Computed values

r2SCAN+rVV10 gives La2IrSi3 [P6/mmm] a mass density of 7.12 g cm⁻³, a formation energy ΔEcp relative to the most competing phases of -42 meV atom⁻¹, an E_coh per atom of 6.08 eV/atom and a total DOS at the Fermi energy of 0.32 per eV per atom.

r2SCAN+rVV10 predicts that Hg2Cd2Te3Se(010) [Pmm2, #25] (remark: perhaps lowered by a distortion) has a surface energy of 0.39 J/m2.

HSEsol gives In15GeTe8S16 [Cm, #8] a mean atomic volume of 31.0 A^3/atom.

r²SCAN predicts that Mo4NiGe3 [I4/mcm, #140] has a mass density of 9.53 g cm⁻³, a formation energy ΔEcp relative to the most competing phases of 45 meV atom⁻¹, an E_coh per atom of 4.99 eV/atom and a total DOS at the Fermi energy of 0.50 per eV per atom.

r²SCAN predicts that Y2Po3 [Fddd, #70] (remark: another defect is cheaper) has a lowest formation energy of an AB + BA antisite defect pair of 5.76 eV.

r²SCAN predicts that Ba4ZnO5 [Imm2, #44] has a net spin moment of 0.00 μB/atom.

r²SCAN predicts that Co5Al3 [Cmmm, #65] has a r.m.s. velocity on the Fermi surface of 6.79 10⁵ m/s, a plasma frequency along the a axis of 4.68 eV, an ωp,b of 4.34 eV and an ωp (E ∥ c) of 4.97 eV.

r²SCAN predicts that a neutral O vacancy in ZrNbO4 [C2/m] (O-rich) has an E_f of 5.98 eV.

r²SCAN gives CoMnScSbO6(01-15) [R3, #146] (remark: may be polar) a surface energy of 1.12 J/m2.

r²SCAN gives Ag12RhWO8(PO4)2 [F23, #196] a largest atom-resolved magnetic moment of 2.21 Bohr magnetons and a saturation magnetization of 0.13 T.

r²SCAN predicts that Ta2SiC3 [P-3m1, #164] has a shear modulus of 167 GPa and an elastic modulus of 413 GPa.

r²SCAN predicts that a neutral vacancy on the Fe sublattice in Fe4Ni5Al10 [P4/m, #83] has a change in total cell magnetization due to one vacancy of 1.57 Bohr magnetons.

r2SCAN+rVV10 gives Rb2CuNbTe4 [Fddd, #70] a mean atomic volume of 36.0 A^3/atom.

r²SCAN gives In3Ti8O4Te8 [P4/mmm, #123] a heat of formation of -1.41 eV/atom.

r²SCAN predicts that Ni2Zn3Ga [P-3m1, #164] has a mass density of 8.55 g cm⁻³, a formation energy ΔEcp relative to the most competing phases of 84 meV atom⁻¹, an E_coh per atom of 2.96 eV/atom and a total DOS at the Fermi energy of 0.30 per eV per atom.

r²SCAN predicts that Mn3ScN4 [Pm-3m] has a mean atomic volume of 9.8 A^3/atom.

r2SCAN+rVV10 gives NaInGe2 [C222_1, #20] a mean atomic volume of 23.3 A^3/atom.

r²SCAN predicts that ScAl4P5 [Cmc21] has a bulk modulus B of 84 GPa.

r²SCAN predicts that Tb6FeSb2(21-30) [P-62m, #189] has a surface energy of 1.06 J/m2.

the study of adsorption in HSE06 (starting from r2SCAN's structures) predicts that SrCa2Al6C6(2-1-11) [P-31m, #162] (slab: large) has an E_ads(H) from HSE06 of -0.16 eV.

r²SCAN gives Zr3PdBi7 [Pnma] a heat of formation of -0.33 eV/atom.

r²SCAN gives Ni9Al6Si10 [R3m, #160] a bulk modulus B of 163 GPa.

r²SCAN predicts that Li2BaTa2O7 [I4/mmm] has a heat of formation of -3.03 eV/atom.

r²SCAN predicts that the (105) surface of V3WRe5Al [P4mm] has a surface energy of 3.29 J/m2.

r²SCAN gives ZrWMo(011) [Imma, #74] a surface energy of 3.00 J/m2.

r2SCAN+rVV10 predicts that Ti13Se10S16(0001) [P-3m1, #164] has a surface energy of 0.18 J/m2.

r²SCAN predicts that Ca4Ge3Si(BO3)8 [P-1] has a mean atomic volume of 9.9 A^3/atom.

an optimally tuned hybrid (PBE-based) gives As4S3 [R3m] a tuned SR EXX fraction of 29.3 % and a spread of the WF selected for tuning of 4.23 Å².

HSE06 gives Mo3Sb5Te2 [I4/mmm, #139] a calculated band gap of 1.13 eV.

band alignment (HSE06, as a correction to r2SCAN) gives the (100) surface of Nd2Si2O7 [P-1] (against: SiC) (remark: about 0.3 eV less on a face of like energy; 4f levels left out) a HSE06 conduction band offset relative to cubic SiC of 2.55 eV.

r²SCAN predicts that HfSiPO2N3 [P21/c] has a mass density of 6.02 g cm⁻³, a formation energy ΔEcp relative to the most competing phases of 89 meV atom⁻¹ and an E_coh per atom of 6.16 eV/atom.

r²SCAN gives NiAg4O [R3m, #160] a mass density of 9.30 g cm⁻³, a formation energy ΔEcp relative to the most competing phases of 168 meV atom⁻¹, an E_coh per atom of 3.38 eV/atom and a total DOS at the Fermi energy of 0.28 per eV per atom.